Calculated properties

Task: estimate the r2SCAN with spin–orbit coupling result for electron transport in AuLaBaTeSe2 in #63.
Answer: highest power factor normalised by the relaxation time at 300 K 6.8 ×10¹⁰ W/(m K² s), highest power factor normalised by the relaxation time at 600 K 17 ×10¹⁰ W/(m K² s) and highest power factor normalised by the relaxation time at 900 K 26 ×10¹⁰ W/(m K² s)

Q: What does HSE06 with spin–orbit coupling give for electron transport in monoclinic InKRb2F6?
A: The highest power factor normalised by the relaxation time at 300 K is 3.1 ×10¹⁰ W/(m K² s), the highest power factor normalised by the relaxation time at 600 K is 8.6 ×10¹⁰ W/(m K² s) and the highest power factor normalised by the relaxation time at 900 K is 16 ×10¹⁰ W/(m K² s).

Q: What does HSE06 with spin–orbit coupling give for electron transport in Ti3O8Se in #1?
A: The highest power factor normalised by the relaxation time at 300 K is 7.2 ×10¹⁰ W/(m K² s), the highest power factor normalised by the relaxation time at 600 K is 15 ×10¹⁰ W/(m K² s) and the highest power factor normalised by the relaxation time at 900 K is 18 ×10¹⁰ W/(m K² s).

Q: What does HSE06 with spin–orbit coupling give for electrons in TiRhAs in Pnma?
A: The highest power factor normalised by the relaxation time at 300 K is 5.5 ×10¹⁰ W/(m K² s), the highest power factor normalised by the relaxation time at 600 K is 9.4 ×10¹⁰ W/(m K² s) and the highest power factor normalised by the relaxation time at 900 K is 9.7 ×10¹⁰ W/(m K² s).